Computed values

ordered Hf$_{0.5}$Zr$_{0.5}$O$_2$ [Pc], H$_{i}$-Y$_{Zr}$ associate, polar orthorhombic phase, Hf and Zr in alternate (001) planes, charge -1, spin 1/2, about C1 symmetry, nucleus: Zr with 7 O at 2.05 to 2.25 Å, 3.53 Å from the atom with the most spin / HSE06 (remark: hardly checked against measurements for such a metal; this charge is never the stable one; the orbital term is left out, and may be large; the isotropic part lacks core polarization) / axial hyperfine parameter b of ⁹¹Zr (defined by A∥ = a + 2b): 0.99 MHz
antipolar o-ZrO$_2$ (210) film (Pbca, freestanding, 8 cation layers thick), indexed in a 10.1 × 5.3 × 5.1 Å basis, double-sided H$_2$O adsorption, 6 per side per 74 Å² cell / PBEsol on r2SCAN+rVV10 geometries (remark: not checked against measurements; sensitive to the arrangement of H) / absolute difference in E$_{vac}$ between the top and bottom surfaces: 0.00 eV
Ge(100)-(2×1), with one H on each dimer atom, etch step (*Ge)2(*GeH)GeCl + Cl(g) → (*Ge)2GeCl2 + *GeH• (Cl• breaking the Ge-Ge dimer bond), 1.28 nm² cell / rev-vdW-DF2//r2SCAN+rVV10 (remark: r2SCAN+rVV10 missed its lab check on barriers; a barrierless path may exist; a lower path may exist; its electronic state is in doubt; semilocal DFT tends to lower or remove radicals' barriers; the etchant has already bound at the start; the saddle may be that of another motion) / energy barrier referenced to an intermediate: 0.14 eV / overall barrier (largest rise from any state to a later one): 0.14 eV
gallium nitride, Ta$_{i}$ defect, net spin moment: 1 μB for charge +2, 0 μB for charge +1, metastable defect configuration for charge +2 / DD-r2SCAN (remark: the same atoms are lower as another defect) / (+2/+1) level relative to the valence band maximum: 2.21 eV / (+2/+1) level's depth below the conduction band minimum: 1.48 eV
vapor-phase GeH$_2$ insertion into a bond of SiF$_4$ producing GeH$_2$FSiF$_3$ / CCSD(T)//ωB97X-D3(BJ) (remark: the same calculation in ωB97M-V missed its lab check on activation energies; its basis overbinds saddles with such heavy atoms, so the barrier is probably too low) / singlet TS enthalpy relative to isolated reactants (T = 298 K): 53.7 kJ mol⁻¹
amorphous indium tungsten zinc oxide (In:W:Zn = 3:1:2 in atomic ratio) with interstitial hydrogen, structure 2, 155 atoms per cell, E$_F$ = E$_C$, μ = ½E(H$_2$) / DD-PBE0 (remark: a learned potential made the glass; not checked against measurements; includes a lasting rearrangement of the glass) / formation energy E$_f$ at the most favorable site for OH with two neighboring trapped electrons at charge -1: -1.36 eV
initially bare GaAs(110), after adsorbing 22.2 F per nm², removal of one surface atom as AsF3(g), 1.35 nm² cell / HSE06//r2SCAN+rVV10 (remark: not checked against measurements; a rebuilt layer, which a real surface needn't reach; an upper bound) / E$_{removal}$ (easiest site found, any ligands from the surface): 1.44 eV
amorphous Ga-Zn oxide (Ga:Zn = 2:1), O atom (bonded to 2 Ga and 1 Zn at 1.89 to 1.90 Å), defect-free, quenched sample 8 / HSE06 on r2SCAN geometries (remark: such values missed their lab check; a learned potential made the glass) / electric quadrupole coupling constant C_Q of the O-17 nucleus: 5.67 MHz
monoclinic HfO2 [P21/c], Ti on Hf's site next to a vacancy of O, on the O site with 3 Hf neighbours at a mean 2.08 Å, net spin 0 μB at charge +2 and 1 μB at charge +1 / r2SCAN (remark: from an extrapolated curve; such barriers missed their lab check, and real ones can be far lower) / classical electron-capture energy barrier from the crossing of the configuration-coordinate curves, initial charge +2: 0.39 eV
C at the coincidence interface of Mo(110) with two sheets of graphene, one solute atom per 1.12 nm², matched at 16:22 surface cells, rotated by 6.2°, graphene strained by -0.1% and -2.6% / rev-vdW-DF2 (remark: the same calculation in r2SCAN missed its lab check; an idealized interface, with no sites tried inside the graphene) / Rice-Wang change in work of separation per solute atom, solute on the Mo fracture surface (negative if embrittling): 0.23 eV
quartz (silica) [P3$_2$21], Mg$_{Si}$-C$_{O}$ associate, global-minimum configuration found for each charge state / r2SCAN (remark: the supercell may bias an open shell's anisotropy; depends on the cell's size; not checked against measurements) / lowest eigenvalue of the elastic dipole tensor in charge state -1, with the Fermi level at the VBM (positive for lattice expansion): -11.3 eV / middle of the three eigenvalues of the elastic dipole P, charge state q = -1, Fermi level pinned at the VBM, P > 0 for expansion: 1.1 eV / maximum eigenvalue of the elastic dipole tensor P$_{ij}$ for q = -1 and E$_F$ = E$_{VBM}$ (positive = expansive): 16.4 eV
exit-channel complex of the gas-phase Rh(CH$_3$)Cl$_2$ + Al(CH$_3$)$_3$ → Rh(CH$_3$)$_2$Cl + Al(CH$_3$)$_2$Cl ligand exchange, triplet spin state / PBE0-D3(BJ)//ωB97X-D3(BJ) (remark: not checked against measurements) / enthalpy relative to the separated reactants at 298 K: -199.5 kJ mol⁻¹
regular Si–Si linkage near the (001) Si/SiO$_2$ interface (model #3), 1.6 Å into the Si from interface 1, total charge 0, reaction: Si-Si + H2S → Si-SH + H-Si / r2SCAN + transition-state theory with a kT/h prefactor (remark: one path at one site in one model; an end point may not be fully relaxed; more than one step, with one saddle converged; not checked against measurements) / base-10 logarithm of the zero-point-corrected forward rate in s⁻¹ at 125 °C: -12.6 / base-10 logarithm of the zero-point-corrected forward rate in s⁻¹ at 400 °C: -1.9
MoF$_5$* → MoF$_4$* + F* on Mo(110) precovered with 7.1 CH$_3$/nm², surface cell area 1.12 nm² / harmonic transition-state theory on r2SCAN+rVV10//rev-vdW-DF2 (remark: the same calculation in rev-vdW-DF2 missed its lab check on clean surfaces' barriers; the barrier may be too high, as the path starts above the reactants' lowest state; may be too fast, as any rise to the separated fragments isn't counted) / log10 of the reactive sticking coefficient at 300 °C, neglecting site blocking by the layer: 0.0
BCl3 adsorbed on hydroxylated α-Al2O3(0001), with 5.1 terminal OH and 5.1 bridging OH per nm², coverage 0.73 per nm², intact / RPBE-D3//r2SCAN+rVV10 (remark: not checked against measurements; at best metastable, as a reacted form is lower in r2SCAN+rVV10) / adsorbate binding energy E$_b$ (more negative = stronger binding): -1.07 eV
protonolysis reaction NbF$_5$(g) + HBr(g) → NbBrF$_4$(g) + HF(g) / ωB97X-D3(BJ) / ΔS‡ (298 K, 1 bar, singlet path, vs. separated reactants): -139.6 J/(mol K) / ZPVE term in the enthalpy barrier for the singlet channel with respect to infinitely separated reactants: 0.1 kJ mol⁻¹
Ir(111) surface with a quarter monolayer of fcc-hollow O ((2×2) ordered) after taking up 23.6 F per nm², 1.02 nm² surface cell / RPBE//r2SCAN+rVV10 (remark: a rebuilt layer, which a real surface needn't reach; r2SCAN+rVV10 missed its lab check on level shifts) / Φ: 7.87 eV / change in surface work function compared with the surface before modification: 2.43 eV
SiC [F-43m], interstitial Al at the C core of the 90° Shockley partial, Burgers vector 1/6⟨112⟩, line along ⟨110⟩, glide plane (111), core structure: glide set, with the double-period reconstruction, one defect per 12.3 Å of line / r2SCAN (remark: this method missed its lab check in Si) / binding energy to the dislocation (positive = attractive) for a mid-gap Fermi level, charge state +1 at the core and +3 in the bulk: 2.82 eV / binding energy to the dislocation in charge state +3 (positive = attractive): 1.70 eV
O-vacancy defect close to the Al$_2$O$_3$-on-InAs(001) interface (InAs termination: In), 0.4 Å into the amorphous Al2O3 from interface 1, the upper cation-terminated (001) face of InAs against Al2O3, total charge 0, reaction: the O vacancy + H2 → 2 H on its cations / RPBE (remark: one path at one site in one model; the H2 is bound to the site; an end point may not be fully relaxed; may include a change elsewhere in the stack; not checked against measurements) / backward barrier: 0.76 eV
the reaction CH3CH(CH3)OH* → CH3C(CH3)OH* + H* on Rh(111) precovered with 3.0 PF3 per nm², 1.01 nm² cell / optB88-vdW//rev-vdW-DF2 (remark: the same calculation in rev-vdW-DF2 missed its lab check on clean surfaces' barriers; any barrier to entering the layer is left out) / E$_{TS}$ relative to the gas-phase reactant: -0.24 eV
SnO2 (P42/mnm) with P on 2.08% of the Sn sites (5.7×10²⁰ cm⁻³), periodic array of neutral dopants, at the undoped r2SCAN lattice, no spin-orbit coupling / LAK on r2SCAN geometries (remark: not checked against measurements) / impurity scattering potential for electrons (rms matrix element times cell volume) at q = 0.57 Å⁻¹ and 1.07 eV from the conduction band edge: 48 eV Å³
(0001) face of wurtzite-structure ZnO after hydroxylation, carrying 5.6 OH bridges per nm², C atom (in C2H7GaNO; bonded to 3 H and N; one of 2 alike) of the adsorbed product of the step O-Ga(NMe2)2* + H2O → O-Ga(NMe2)(OH)* + HNMe2 (earlier: Ga(NMe2)3 monomer binds at O-H and loses NMe2 as HNMe2), adsorption density 0.92 nm⁻² / HSE06 ΔSCF on r2SCAN+rVV10 geometries (remark: its lab check passed, but had no case like this; the slab has an unscreened polarization field; the slab's own field lowers the top's lines by roughly 0.2 eV against the substrate's; the product may have lower forms) / C 1s core-level binding energy (CLBE, from the surface's pre-adsorption vacuum level, aligned to one measured peak): 288.87 eV
amorphous In2O3, In atom (neighbours O at 2.06, 2.12, 2.19, 2.20 and 2.20 Å; nearest metal In at 3.24 Å), defect-free, quenched sample 6 / HSE06 ΔSCF on r2SCAN geometries (remark: not checked against measurements; a learned potential made the glass) / ΔBE(In 3d) relative to the In mean in the defect-free film: 0.19 eV
monolayer SiS (SnS type), structural relaxation initialized in a polar state / r2SCAN (remark: not checked against measurements; another form is lower than the polar one) / absolute VBM position (referenced to the vacuum above): -5.516 eV / CBM energy referenced to the top-surface vacuum level: -3.877 eV
a-ZrO$_2$-coated a-SiO$_2$, O vacancy (charge +2; 3.1 Å into the amorphous SiO2 from the interface; nearest its centre are O at 1.3 Å, O at 2.1 Å and Si at 2.2 Å) in a stack / PBEsol on HSE06 geometries (remark: atoms' shifts narrowly missed their lab check; one small model of the interface) / initial-state Si 2p binding energy shift due to the defect, for a single atom 2.7 Å from the defect centre: 0.40 eV / initial-state O 1s binding energy shift due to the defect, for a single atom 2.8 Å from the defect centre: 0.71 eV / initial-state O 1s binding energy shift due to the defect, for a single atom 3.0 Å from the defect centre: 0.35 eV / initial-state Si 2p binding energy shift due to the defect, for a single atom 3.0 Å from the defect centre: 1.01 eV / initial-state O 1s binding energy shift due to the defect, for a single atom 3.1 Å from the defect centre: 0.32 eV / initial-state O 1s binding energy shift due to the defect, for a single atom 3.3 Å from the defect centre: 0.64 eV
polar orthorhombic (Pca21) Hf$_{0.5}$Zr$_{0.5}$O$_2$, in-plane lattice fixed to the polar phase's (101) plane at 0% biaxial strain, most stable orientation of this phase, one Hf$_{16}$Zr$_{16}$O$_{64}$ special quasirandom structure / LDA (remark: not checked against measurements) / shortest lattice parameter of the pseudocubic cell: 4.997 Å / middle pseudocubic lattice parameter: 5.013 Å / long-axis lattice parameter of the pseudocubic cell: 5.197 Å
a free-standing (0001) film of 4 cation layers cut from hexagonal (P-3m1) La2O3, indexed on a 3.9 × 3.9 × 6.1 Å cell, 2×2 cell, with 3 × (O replaced by 2 F) on each face per 53 Å² cell / r2SCAN+rVV10 (remark: not checked against measurements; the film left that phase as it relaxed, and what it became depends on the search; the phase may yet survive in DFT) / interlayer separation Δz between cation planes 1 and 2 (plane 1 at the surface, two-face average): 3.290 Å / interlayer separation Δz between cation planes 2 and 3 (plane 1 at the surface, two-face average): 3.160 Å
Si0.5Ge0.5(100), with OH on each dimer's Si and H on its Ge, on alternate sides of the row, band of the rock of CH3 bonded to N (mixed with the antisymmetric deformation of CH3 bonded to N; the highest in wavenumber of 3 such; 3 modes per cell) at the reacting site after the step O-H* + Hf(NMe2)4 → O-Hf(NMe2)3* + HNMe2, 1.2 nm² cell / r2SCAN+rVV10 (remark: one random arrangement of the alloy; the product may have lower forms) / harmonic vibrational frequency (intensity-weighted average): 1279 1/cm
transfer of one oxygen atom from HCOOH* to the surface, leaving CHOH*, on Ru(0001) initially covered with 1.3 Cp rings/nm², surface cell area 1.59 nm² / RPBE//rev-vdW-DF2 (remark: not checked against measurements; an adsorbed state may be short-lived) / reaction energy with each species adsorbed separately: -0.14 eV
amorphous ternary oxide containing gallium and zinc in a mole ratio of 1 to 5, Ga atom (bonded to 4 O; 3.63 Å from the defect) at an O vacancy with one H 2.5 Å away (charge -1; as H on metal; the missing O was bonded to 1 Ga and 3 Zn; the metals nearest to the vacant site are Ga at 1.6 Å, Zn at 1.6 Å, Zn at 1.7 Å, Zn at 2.5 Å and Ga at 3.2 Å) / r2SCAN (remark: not checked against measurements; a learned potential made the glass; metals trap two of the electrons, and in HSE06 such forms are almost never as stable as charge +1; without the cell's charged background, about 0.2 eV higher per unit of positive charge; with the core hole its sign may differ) / ΔE$_B$(Ga 1s, initial state) with respect to the pristine-film Ga average: 0.11 eV / Ga 1s binding energy shift in the initial-state approximation, relative to the same atom without the defect: 0.26 eV
OH/NH-terminated β-Si$_3$N$_4$(0001) with 6.0 OH nm⁻² and 6.0 NH nm⁻², surface N atom (bonded to 2 H and 2 Si; donating 2 H bonds to O; 1.3 Å below the adsorbate-free surface's top heavy atom) beside intact adsorbed AlCl3, adsorption density 0.67 nm⁻² / r2SCAN+rVV10 (remark: the surface is metastable, as it has a lower form; a bond of the surface opens) / smallest bonded N–H distance: 1.03 Å / N-H bond length (max): 1.04 Å / smallest bonded N–Si distance: 1.82 Å / N-Si bond length (max): 1.83 Å / minimum d(H···A) for hydrogen bonds donated to O: 1.77 Å
alpha-quartz GeO2 [P3121], B on Ge's site, net spin 2 μB at charge +1 and 1 μB at charge 0, in a metastable form at charge 0 / HSE06 + one-dimensional multiphonon theory (remark: the same atoms are lower as another defect; the carrier changes its orbital on the way; from an extrapolated curve; such values missed their lab check badly, and real capture can be far faster) / hole capture cross section by direct multiphonon emission at 300 K for the defect in charge state 0: 2.9e-16 cm² / hole capture cross section by direct multiphonon emission at 150 K for the defect in charge state 0: 2.4e-16 cm² / hole capture cross section by direct multiphonon emission at 450 K for the defect in charge state 0: 3.2e-16 cm² / hole capture coefficient C$_p$ at 300 K by direct multiphonon capture, initial charge state 0: 1.1e-09 cm³/s / activation energy of the hole capture cross section near 300 K for charge state 0: 0.01 eV